Simulation summary

| Crystal | Symmetry | System | Theory | Remark | Electron effective mass [m_e] | lab value |
|---|---|---|---|---|---|---|
| orthorhombic MgSiN2 | Pna21 | - | mBJ | - | 0.38 | - |
| HfSi2N4 | Cc, no. 9 | -3.6% uniaxial strain along [100] | r2SCAN | - | 0.55 | - |
| Sn5S8Se2 | P-3m1, no. 164 | P-3m1 order with 20% unlike pairs | LDA | - | 0.34 | - |
| ilmenite-type SnMgO3 | R-3, no. 148 | -1% biaxial strain in the (0001) plane | PBEsol | - | 0.29 | - |
| InGa3TeSe3 | P3m1 | +1.2% shear strain between [1-100] and [11-20] | r2SCAN+D3(BJ)-ATM | - | 0.14 | - |
| M'-type TaYO4 | - | - | PBE | - | 1.77 | - |
| PbHfSr2O6 | P4/mmm, no. 123 | - | PBE | - | 0.20 | - |
| Mo3WS8 | Pmm2, no. 25 | - | r2SCAN+D3(BJ) | doubtful | 0.70 | - |
| GeSi9 | Cm, no. 8 | +2% uniaxial strain along [010], other dimensions held | PBEsol | - | 0.29 | - |
| TiHfO4 | Pmc2_1, no. 26 | -1.5% biaxial strain in the (100) plane | r2SCAN | - | 1.54 | - |
| Li6Se2ClI | P4/mmm, no. 123 | - | PBE | - | 0.34 | - |
| MoWSe2Te2 | P3m1, no. 156 | +1.5% uniaxial strain along [11-20] | LDA | doubtful | 0.56 | - |
| InSbSe3 | R3m, no. 160 | -1.5% biaxial strain in the (0001) plane | mBJ | doubtful | 0.20 | - |
| cubic perovskite HfSrO3 | - | at 6 GPa | rSCAN | - | 0.47 | - |
| ZnHgSe2 | P-3m1, no. 164 | - | PBEsol+D3(BJ) | - | 0.08 | - |
| α-Si3N4 | P31c, no. 159 | -2.25% biaxial strain in the (0001) plane, other dimensions held | GFN1-xTB (tight binding) | - | 0.96 | Si3N4 (amorphous): electron mass 0.5 m_e (film, approximate value) |
| SnSiO4 | C2/m | - | PBEsol | - | 0.56 | - |
| MoWS4 | - | atomically thin sheet | PBEsol | doubtful | 0.42 | - |
| Ir2Cl3Br3 | Pm, no. 6 | - | r2SCAN | - | 1.22 | - |
| NbTaLi2O6 | R3, no. 146 | - | PBEsol | doubtful | 1.22 | - |
| Al3Ga2InP6 | Pm, no. 6 | - | LDA | doubtful | 0.40 | - |
| ScInO3 | P3m1, no. 156 | on the lattice of LuScO3 | LDA | - | 0.34 | - |
| K3Sb2Cl9 | P321, no. 150 | -1.5% biaxial strain in the (0001) plane | PBEsol | - | 0.92 | - |
| WHg2O4 | C2/c, no. 15 | - | r2SCAN+rVV10 | - | 0.56 | - |